Computed values

1T-zirconium ditelluride (space group P-3m1, trigonal) was studied in r2SCAN+D4, where its E_exf per unit area equals 15.9 meV Å⁻² and its exfoliation energy without dispersion correction equals 6.0 meV Å⁻².